Computed values

Co₂InTi (space group Fm3̄m, #225), double counting: fixed, bands: pbesol, kelvin: 600
functional: PBEsol+DMFT at 600 K with a fixed double counting, paramagnetic
computed paramagnetic-phase band gap from dynamical mean-field theory: 0.0 eV
mass enhancement m*/m from DFT+DMFT: 1.99
DMFT Sommerfeld coefficient per mole of formula units: 30.0 mJ/(mol K²)
largest PM-state long-lived site magnetic moment along one axis calculated with DMFT: 0.49 Bohr magnetons
largest DMFT instantaneous on-site magnetic moment (z component): 1.60 Bohr magnetons

Al₄Co₂Mn (011̄5) (space group R3̄m, #166)
functional: DFT-r2SCAN
surface formation energy: 2.01 J m-2

Nb₄S₅ (space group Cmc2₁, #36)
functional: r2SCAN+rVV10
bulk modulus B: 123 GPa

B₂Pt₃ (space group R3̄c, #167)
functional: DFT-r2SCAN
density: 16.41 g/cc
atomization energy per atom: 6.13 eV/atom
DOS at EF: 0.129 per eV per atom

zinc silicate-I, treated as non-magnetic
functional: r2SCAN+U
density: 4.26 g/cc
experiment: Zn2SiO4 (willemite, R-3): density 4 g/cm³ (specific gravity)

B₆CeFeMn (0 4 1) (space group Pbam, #55)
functional: DFT-r2SCAN
surface formation energy: 2.01 J m-2

HfNbNi₂ (space group P4/nmm, #129)
functional: DFT-r2SCAN
formation enthalpy: -0.19 eV/atom

OScZn (space group P3, #143)
functional: DFT-r2SCAN
remark: the magnetic order is undecided
maximum atomic magnetic moment μ_max: 0.23 Bohr magnetons
μ0M: 0.01 T
Fermi-level spin polarization magnitude: 11 %
E(lowest non-FM order) − E(FM): 0.0 meV per magnetic atom

Cr₂S₅Sn₂ (space group P2/c, #13)
functional: r2SCAN+rVV10
formation enthalpy: -0.78 eV/atom

LuScVFe3 (space group P213), (100) surface
functional: DFT-r2SCAN
surface formation energy: 2.04 J m-2

Ag₂AlIO₆ (space group R3, #146)
functional: r2SCAN+rVV10
shear modulus of elasticity: 21 GPa
tensile modulus: 60 GPa

CoGe₇ (space group P1̄, #2)
functional: DFT-r2SCAN
formation enthalpy: 0.06 eV/atom

Sr6BiFe(BO3)6 (space group R-3), (11-20) surface
functional: r2SCAN+U
remark: perhaps lowered by a distortion
surface formation energy: 1.02 J m-2

GeO2 (space group C2/m)
functional: derived from DFT (r2SCAN)
starting DFT (r2SCAN) gap for G0W0: 2.91 eV

Mn(SCN)₂ (manganese(II) thiocyanate) (space group C2/m, #12)
functional: r2SCAN+rVV10
m_net per magnetic atom (spins free to rotate): 0.00 Bohr magnetons

BaN₃NbSn (space group P2₁/c, #14)
functional: DFT-r2SCAN
density: 6.23 g/cc
formation energy ΔEcp relative to the most competing phases: 31 meV atom⁻¹
atomization energy per atom: 5.21 eV/atom